DFT results

GaAlPAs (space group R3m) was studied in B3LYP, where its calculated widest gap near the Fermi level equals 2.571 eV and its calculated gap between filled and empty levels equals 2.571 eV. Within rSCAN, P at the C position (site 2 of 2) in ε-W2C (1 out of 9) (remark: doubtful: it includes the strain energy of another functional's geometry) is found to have a substitution energy of 2.22 eV. Ge at the As position in Al4P3As (space group R3m) (1 out of 4) was studied in PBEsol, where its substitution energy equals 1.75 eV. CoFe(010) surface (space group Cmmm) (4.0 Å thick film) was studied in EAM (force field), where its surface energy equals 1.80 J/m². Ge at the Ga position (next to 1 Ga and 3 Se) in InGa3Te2Se2 (space group P3m1) (1 out of 12) was studied in PBE+D3 (remark: doubtful: the moment doesn't fit the electron count, so bands are partly filled on this k-mesh), where its calculated gap between filled and empty levels equals 0.000 eV. Within LDA, Li2Si2O5 (space group Ccc2) is found to have an energy of formation of -2.96 eV per atom. Experiment gives it a formation enthalpy of -2.903 eV/atom (298 K, crystalline, from the elements). Within MACE-MPA-0 (machine-learned potential), Y2Re4SiGeC2 (space group Amm2) is found to have an energy of formation of -0.42 eV per atom. Within HSEsol, the neutral Cd vacancy in a sheet of CdCl2 (biaxial strain ε∥ = +0.8%, cell size 36 atoms) is found to have an electron affinity of 8.58 eV. In3GaTe2Se2 (space group C2) was studied in LDA (remark: doubtful: the gap is so narrow that the bands may be inverted), where its hole mass (harmonic mean over directions) equals 0.365 m_e. The (11-20) surface of In3Ga2P3As2 (space group R3m) (8.2 Å film) was studied in r²SCAN (remark: doubtful: it includes the strain energy of another functional's geometry), where its surface energy equals 0.64 J/m². Within PBE, a neutral Sn-on-Pd antisite in L12 Pd3Sn (space group Pm-3m) (32-atom cell) is found to have a mean outward shift of the defect site's first shell of neighbours of 0.026 Å and a largest shift of a host atom of 0.179 Å. Within LDA, ScAlN2 (space group Pmmn) is found to have an energy of formation of -1.89 eV per atom. Within r²SCAN, B20 NiSi(001) surface (4.5 Å thick film) is found to have a work function of 4.80 eV. In experiments on NiSi (Pnma), the work function is 4.82 eV. SiGe(100) surface (space group Pmna) (7.9 Å thick hydrogen-passivated film) was studied in PBE, where its ionization potential equals 4.63 eV. Hf4CN3 (space group Cmmm) was studied in r²SCAN, where its energy of formation equals -1.75 eV per atom. Within PET-OMat-S+D3(BJ) (machine-learned potential), a neutral Hf interstitial in Hf3N4 (space group Fd-3m) (28-atom simulation cell, N-rich chemical potentials) is found to have a defect formation energy of 7.99 eV. Sc2O3(0001) surface (space group P-3m1) (11.1 Å thick film) was studied in PBE, where its surface energy equals 0.42 J/m². The (110) surface of zinc-blende AlP (space group F-43m) (5.8 Å film) was studied in HSE06, where its electron affinity equals 5.00 eV. N at the C position (site 7 of 7) in 21R-SiC (space group R3m) (4.76% N doping) was studied in GFN1-xTB (tight binding), where its calculated widest gap near the Fermi level equals 2.025 eV and its calculated gap between filled and empty levels equals 0.000 eV. Experimentally, undoped SiC (21R, R3m) has a band gap of 2.86 eV (4.2 K, indirect, exciton gap (exciton binding energy not added)). ZnGeN2(11-20) surface (space group P3m1) (9.5 Å thick film) was studied in PBEsol, where its ionization potential equals 5.11 eV. The neutral C vacancy (next to 1 Nb, 4 Ta and 1 Ti) in TiTaNbC3 (space group I4mm) (30-atom simulation cell) was studied in r²SCAN, where its density of states within about 0.4 eV of the Fermi level equals 0.304 states/eV per atom. Within MACE-MPA-0 (machine-learned potential), the neutral Al vacancy in GaAlAsSb (space group P3m1) (-2% biaxial strain in the (0001) plane of the ordered structure, 36-atom supercell, referenced to the pure elements) is found to have a defect formation energy of 1.74 eV. Within LDA, substitutional Pd in Ag (space group Fm-3m) (1 out of 27) is found to have a substitution energy of -0.14 eV. AlBN2 (space group P3m1) was studied in PBEsol, where its volume equals 8.2 Å³ per atom.